{"formula": "monoclinic La₂CrO₆(001) surface", "sg": "C2/c", "case": "8.0 Å film", "xc": "r2SCAN+rVV10", "surface energy γ [J m⁻²]": 0.88}
{"formula": "rhombohedral CuGeAsS(112̄0) surface", "sg": "R3m", "case": "7.6 Å film", "xc": "r2SCAN+SOC", "electron affinity (EA) [eV]": 4.69}
{"formula": "tetragonal BaMg₂P₂", "sg": "I4/mmm", "case": "neutral V_Mg, 45-atom cell, from the pure elements", "xc": "PBEsol", "defect formation enthalpy ΔHf [eV]": 2.91}
{"formula": "monoclinic VPtS₄", "sg": "C2/m", "xc": "HSE06+D3(BJ)", "electronic density of states near the Fermi level (within about 0.4 eV) [states/eV per atom]": 0.126, "spin polarization near EF [%]": 62.18, "maximum local spin moment [Bohr magnetons]": 1.228}
{"formula": "Zn3SSeTe", "sg": "Imm2", "case": "(100) surface, 4.0 Å film", "xc": "PET-OMat-S (machine-learned potential)", "surface energy γ [J m⁻²]": 0.21}
{"formula": "orthorhombic ScAgSe₂(100) surface", "sg": "P2₁2₁2₁", "case": "7.9 Å film", "xc": "r2SCAN+D3(BJ)", "E_vac − E_VBM [eV]": 5.85}
{"formula": "MoPd5", "sg": "Cmmm", "case": "(010) surface, 11.6 Å film", "xc": "HSE06", "computed E_gap [eV]": 0.00}
{"formula": "Mn2FePdNi2", "sg": "P4mm", "xc": "HSE06", "electronic density of states near the Fermi level (within about 0.2 eV) [states/eV per atom]": 0.286, "spin polarization near EF [%]": -26.83, "maximum local spin moment [Bohr magnetons]": 4.151}